Calculated properties

HSE run on MoSi2O6 [C2/c], (001) surface, 7.3 Å film finished: ionization potential (IP) = 7.19 eV
WC run on CaPb2Br6, neutral Pb-on-Br antisite (next to 3 Pb) in a sheet, 27-atom cell finished: net spin magnetization integrated over the cell = 1 Bohr magnetons, highest spin moment of any atom = 0.554 Bohr magnetons
PET-OMat-S (machine-learned potential) run on Ni2MnGa [#139] finished: atomic volume = 12.1 Å3/atom
GGA-PBEsol run on Pd2Ni [#71] finished: average DOS within approximately ±0.2 eV of the Fermi level = 1.589 states/eV per atom, mean magnitude of the group velocity on the Fermi surface = 2.697 10⁵ m/s, spin polarization around the Fermi energy = -71.47 %, polycrystalline shear modulus in the Voigt-Reuss-Hill approximation = 69.54 GPa, Hill-averaged Young's modulus = 187.5 GPa, highest spin moment of any atom = 0.873 Bohr magnetons
r²SCAN run on RuCo4Ni3(110) [#25], 8.1 Å film finished: average DOS within approximately ±0.2 eV of the Fermi level = 0.881 states/eV per atom, spin polarization around the Fermi energy = -64.63 %, highest spin moment of any atom = 2.071 Bohr magnetons
GGA-PBEsol run on Cr2NiB2 [#127], N_B, 1 in 16 finished: ΔE_sub = 1.76 eV
GGA-PBEsol run on AuGeAs2 [#122], v_As^{0}, 32-atom cell, from the pure elements finished: defect formation enthalpy ΔHf = 1.50 eV
r²SCAN run on Ti2TaW3N6 [#25], v_N^{0} (next to 2 Ti and 4 W), 24-atom cell finished: average outward displacement of the defect's nearest neighbors = -0.008 Å, largest atomic shift in the host crystal = 0.030 Å
GGA-PBEsol run on SnO2 [P1], N substituting for O (site 6 of 8), 12.5% N finished: a-axis length = 5.747 Å, lattice parameter b = 8.623 Å, lattice constant c = 8.162 Å, average of the 2 shortest interatomic distances from the doping site = 2.078 Å, volume change per atom = 0.686 %
BLYP run on palladium sulfide(11-20) [#194], 9.0 Å film finished: work function Φ = 4.87 eV
PET-MAD-S 1.6 (machine-learned potential) run on BaGeAs2 [I-42d] finished: atomic volume = 28.5 Å3/atom
r²SCAN run on ordered In0.625Ga0.375 [#69] (remark: doubtful: the cell and its end members may not have kept one structure) finished: mixing energy relative to In and Ga in the I4/mmm structure = 40.80 meV/atom
r²SCAN run on Sr3Sc2Cu2O5Se2 [#139], v_O^{0} (4-fold site), 28-atom cell finished: average outward displacement of the defect's nearest neighbors = 0.060 Å, largest atomic shift in the host crystal = 0.262 Å
HSE run on AgInBi [F-43m], (110) surface, 7.2 Å film finished: work function Φ = 4.38 eV
N12-SX run on HgGaSbTe [R3m], (11-20) surface, 4.4 Å film finished: calculated minimum direct energy gap = 2.155 eV
PET-OMat-S (machine-learned potential) run on GdCu2Ge2 [#139] finished: atomic volume = 17.3 Å3/atom
r2SCAN-L run on Ti2Cu [Fmmm] finished: average DOS within approximately ±0.4 eV of the Fermi level = 0.752 states/eV per atom
rVV10 run on 2H-niobium disulfide, Sb_Nb, 1 in 8 finished: ΔE_sub = 4.15 eV
GGA-PBEsol run on Mn2AuC [P63/mmc], neutral N interstitial, 32-atom cell finished: average DOS within approximately ±0.4 eV of the Fermi level = 0.646 states/eV per atom, spin polarization around the Fermi energy = -3.80 %, net spin magnetization integrated over the cell = 35.02 Bohr magnetons, highest spin moment of any atom = 2.227 Bohr magnetons
OFR2 run on MgHfPtPd [#216] (remark: doubtful: it includes the strain energy of another functional's geometry) finished: formation energy = -0.88 eV/atom
GGA-PBEsol run on Y2Ga2Se(11-20) [#166], 4.1 Å film finished: average DOS within approximately ±0.2 eV of the Fermi level = 0.815 states/eV per atom
PET-OMat-S (machine-learned potential) run on PtAu5Ag4 [#123] finished: bulk modulus = 121 GPa
r²SCAN run on ScRu2Ge2 [#139], v_Ru^{0}, 25-atom cell finished: average outward displacement of the defect's nearest neighbors = -0.261 Å, largest atomic shift in the host crystal = 0.267 Å
r²SCAN run on Y3Pt2Si3(110) [#63], 7.8 Å film finished: work function Φ = 3.29 eV